Simulation summary

threefold-coordinated Si atom with one dangling bond and three C neighbours, near the interface between Al2O3 and 4H-SiC(0001), 0.8 Å into the 4H-SiC from interface 1, the Si face, (0001), of 4H-SiC against Al2O3, total charge +1, reaction: Si-H → bare Si + H in a nearby bond by HSE06 hybrid DFT (remark: one path at one site in one model; the end is hardly a minimum; this method missed its lab check) => energy of the final state relative to the neutral passivated site alone and a hole at the valence edge of 4H-SiC 2.29 eV